Simulation summary

formula & case & functional & remark & result \\
\hline
the gas-phase dissociative ionization e⁻ + SiBr(NMe2) → Si(NMe2) + Br⁺ + 2 e⁻ & - & PBE0-D3(BJ)//ωB97X-D3(BJ) & not checked against measurements & thermodynamic threshold (T = 0 K) 15.54 eV \\
single gas-phase pair of neutral Ti and Ga atoms & lowest electronic state found, spin-unrestricted & scalar-relativistic r2SCAN & - & number of unpaired electrons (n$_α$ − n$_β$) at r = 0.25 Å 3; number of unpaired electrons (n$_α$ − n$_β$) at r = 0.3 Å 3; number of unpaired electrons (n$_α$ − n$_β$) at r = 0.35 Å 3; number of unpaired electrons (n$_α$ − n$_β$) at r = 0.4 Å 1; number of unpaired electrons (n$_α$ − n$_β$) at r = 0.45 Å 3; number of unpaired electrons (n$_α$ − n$_β$) at r = 0.5 Å 3 \\